First-principles data

Q: What does HISS give for V_O with added N near the a-HfO2/a-In3GaZn2O8 interface (0.0 Å into the a-HfO2 from interface 2) (remark: one site in one model; includes a wider rearrangement of the stack; the same calculation in HSE06 missed its lab check)?
A: The transition level above valence band of amorphous In3GaZn2O8 (+4/+2) is 1.71 eV.

Q: What does r²SCAN give for Al_In point defect close to the interface of amorphous Al2O3 on amorphous In3GaZn2O8 (2.3 Å into the a-In3GaZn2O8 from interface 1) (remark: one site in one model; a metastable level in HSE06; the glass itself may hold the carrier; involves a charge at which the stack's own anions bond to each other; the same calculation in HSE06 missed its lab check)?
A: The transition level above valence band of amorphous In3GaZn2O8 (+2/+1) is 0.00 eV.